Simulation summary

Within r²SCAN, Co diffusion via vacancies in zirconium disilicide (Cmcm) (on Si's site, paired with a vacancy of Si, axes c < a < b, rich limits set by the pure elements or spontaneous vacancies, ignoring other compounds) (remark: this method missed its lab check; diffusion in real samples may be far faster) is found to have a diffusion activation energy at the equilibrium vacancy concentration under Zr-rich conditions of 1.08 eV and a diffusion activation energy at the equilibrium vacancy concentration under Si-rich conditions of 1.87 eV.
K diffusion via vacancies in tantalum hemicarbide (P-3m1) (on Ta's site, paired with a vacancy of Ta, rich limits set by the pure elements or spontaneous vacancies, ignoring other compounds) was studied in PBEsol on r2SCAN geometries (remark: the same calculation in r2SCAN missed its lab check; diffusion in real samples may be far faster), where its diffusion activation energy at the equilibrium vacancy concentration under Ta-rich conditions equals 7.75 eV and its diffusion activation energy at the equilibrium vacancy concentration under C-rich conditions equals 6.75 eV.
K migration by the vacancy mechanism in Ru2Al3 (I4/mmm) (on Ru's site, paired with a vacancy of Ru, rich limits set by the pure elements or spontaneous vacancies, ignoring other compounds) was studied in optB86b-vdW on r2SCAN geometries (remark: the same calculation in r2SCAN missed its lab check; may not be converged with the cell's size; diffusion in real samples may be far faster), where its diffusion activation energy at the equilibrium vacancy concentration under Ru-rich conditions equals 4.53 eV and its diffusion activation energy at the equilibrium vacancy concentration under Al-rich conditions equals 2.85 eV.
Within PBEsol on r2SCAN geometries, Ni diffusion via vacancies in vanadium aluminum carbide (P63/mmc) (on Al's site, paired with a vacancy of Al) (remark: the same calculation in r2SCAN missed its lab check; diffusion in real samples may be far faster) is found to have an Ea for diffusion, equilibrium cv, vs. bulk Al of 3.92 eV.
Hf migration by the vacancy mechanism in RuAl (Pm-3m) (on Al's site, paired with a vacancy of Al, rich limits set by the pure elements or spontaneous vacancies, ignoring other compounds) was studied in r²SCAN (remark: this method missed its lab check; a structure wasn't relaxed in its final electronic state; the vacancy wasn't relaxed in its final electronic state; diffusion in real samples may be far faster), where its diffusion activation energy at the equilibrium vacancy concentration under Ru-rich conditions equals 5.90 eV and its diffusion activation energy at the equilibrium vacancy concentration under Al-rich conditions equals 7.33 eV.
Cu diffusion via vacancies in rhodium aluminide (Pm-3m) (on Rh's site, paired with a vacancy of Rh, rich limits set by the pure elements or spontaneous vacancies, ignoring other compounds) was studied in PBEsol on r2SCAN geometries (remark: the same calculation in r2SCAN missed its lab check; an upper bound; diffusion in real samples may be far faster), where its diffusion activation energy at the equilibrium vacancy concentration under Rh-rich conditions equals 5.33 eV and its diffusion activation energy at the equilibrium vacancy concentration under Al-rich conditions equals 3.39 eV.
Within optB86b-vdW on r2SCAN geometries, Hf diffusion via vacancies in tantalum disilicide (P6222) (on Ta's site, paired with a vacancy of Ta, rich limits set by the pure elements or spontaneous vacancies, ignoring other compounds) (remark: the same calculation in r2SCAN missed its lab check; an upper bound; diffusion in real samples may be far faster) is found to have a diffusion activation energy at the equilibrium vacancy concentration under Ta-rich conditions of 8.49 eV and a diffusion activation energy at the equilibrium vacancy concentration under Si-rich conditions of 7.13 eV.
Be diffusion via vacancies in gold (Fm-3m) (on Au's site, paired with a vacancy of Au) was studied in RPBE on r2SCAN geometries (remark: the same calculation in r2SCAN missed its lab check on differences between solutes), where its Q with thermal equilibrium vacancies equals 0.31 eV and its diffusion activation energy at constant vacancy concentration equals 0.03 eV.
Within optB86b-vdW on r2SCAN geometries, Ag diffusion via vacancies in dinickel silicide (Pnma) (on Ni's site, paired with a vacancy of Ni, axes b < a < c, rich limits set by the pure elements or spontaneous vacancies, ignoring other compounds) (remark: the same calculation in r2SCAN missed its lab check; diffusion in real samples may be far faster) is found to have a diffusion activation energy at the equilibrium vacancy concentration under Ni-rich conditions of 2.17 eV and a diffusion activation energy at the equilibrium vacancy concentration under Si-rich conditions of 1.36 eV.
Pt diffusion via vacancies in AlSc (Pm-3m) (on Sc's site, paired with a vacancy of Sc, rich limits set by the pure elements or spontaneous vacancies, ignoring other compounds) was studied in r²SCAN (remark: this method missed its lab check; the whole cell distorts, so it may depend on the cell's size; may not be converged with the cell's size; an upper bound; diffusion in real samples may be far faster), where its diffusion activation energy at the equilibrium vacancy concentration under Sc-rich conditions equals 2.21 eV and its diffusion activation energy at the equilibrium vacancy concentration under Al-rich conditions equals 1.22 eV.
Within PBEsol on r2SCAN geometries, Mn diffusion via vacancies in molybdenum disilicide (I4/mmm) (on Mo's site, paired with a vacancy of Mo, rich limits set by the pure elements or spontaneous vacancies, ignoring other compounds) (remark: the same calculation in r2SCAN missed its lab check; may not be converged with the cell's size; an upper bound; a lower path may be missing; diffusion in real samples may be far faster) is found to have a diffusion activation energy at the equilibrium vacancy concentration under Mo-rich conditions of 9.90 eV and a diffusion activation energy at the equilibrium vacancy concentration under Si-rich conditions of 8.10 eV.
Mg diffusion via vacancies in TiRu (Pm-3m) (on Ti's site, paired with a vacancy of Ti, rich limits set by the pure elements or spontaneous vacancies, ignoring other compounds) was studied in RPBE on r2SCAN geometries (remark: the same calculation in r2SCAN missed its lab check; may not be converged with the cell's size; an upper bound; diffusion in real samples may be far faster), where its diffusion activation energy at the equilibrium vacancy concentration under Ru-rich conditions equals 4.60 eV and its diffusion activation energy at the equilibrium vacancy concentration under Ti-rich conditions equals 6.08 eV.
Within RPBE on r2SCAN geometries, Ta migration by the vacancy mechanism in RhSi (Pnma) (on Rh's site, paired with a vacancy of Rh, axes b < a < c, rich limits set by the pure elements or spontaneous vacancies, ignoring other compounds) (remark: the same calculation in r2SCAN missed its lab check; may not be converged with the cell's size; an upper bound; diffusion in real samples may be far faster) is found to have a diffusion activation energy at the equilibrium vacancy concentration under Rh-rich conditions of 5.03 eV and a diffusion activation energy at the equilibrium vacancy concentration under Si-rich conditions of 3.45 eV.
Within RPBE on r2SCAN geometries, Ca diffusion via vacancies in nickel disilicide (Fm-3m) (on Si's site, paired with a vacancy of Si, rich limits set by the pure elements or spontaneous vacancies, ignoring other compounds) (remark: the same calculation in r2SCAN missed its lab check; diffusion in real samples may be far faster) is found to have a diffusion activation energy at the equilibrium vacancy concentration under Ni-rich conditions of 0.77 eV and a diffusion activation energy at the equilibrium vacancy concentration under Si-rich conditions of 1.24 eV.
Cr diffusion via vacancies in nickel monoaluminide (Pm-3m) (on Ni's site, paired with a vacancy of Ni, rich limits set by the pure elements or spontaneous vacancies, ignoring other compounds) was studied in RPBE on r2SCAN geometries (remark: the same calculation in r2SCAN missed its lab check; an upper bound; diffusion in real samples may be far faster), where its diffusion activation energy at the equilibrium vacancy concentration under Ni-rich conditions equals 3.43 eV and its diffusion activation energy at the equilibrium vacancy concentration under Al-rich conditions equals 2.39 eV.
Within r²SCAN, Na diffusion via vacancies in AlMo3 (Pm-3n) (on Mo's site, paired with a vacancy of Mo, rich limits set by the pure elements or spontaneous vacancies, ignoring other compounds) (remark: this method missed its lab check; an upper bound; diffusion in real samples may be far faster) is found to have a diffusion activation energy at the equilibrium vacancy concentration under Mo-rich conditions of 5.88 eV and a diffusion activation energy at the equilibrium vacancy concentration under Al-rich conditions of 5.54 eV.
Within r²SCAN, Ge migration by the vacancy mechanism in Mo2C (Pbcn) (on Mo's site, paired with a vacancy of Mo, axes a < c < b, rich limits set by the pure elements or spontaneous vacancies, ignoring other compounds) (remark: this method missed its lab check; diffusion in real samples may be far faster) is found to have a diffusion activation energy at the equilibrium vacancy concentration under Mo-rich conditions of 4.81 eV and a diffusion activation energy at the equilibrium vacancy concentration under C-rich conditions of 4.56 eV.
Bi diffusion via vacancies in tungsten disilicide (I4/mmm) (on Si's site, paired with a vacancy of Si, rich limits set by the pure elements or spontaneous vacancies, ignoring other compounds) was studied in PBEsol on r2SCAN geometries (remark: the same calculation in r2SCAN missed its lab check; may not be converged with the cell's size; diffusion in real samples may be far faster), where its diffusion activation energy at the equilibrium vacancy concentration under W-rich conditions equals 1.54 eV and its diffusion activation energy at the equilibrium vacancy concentration under Si-rich conditions equals 2.21 eV.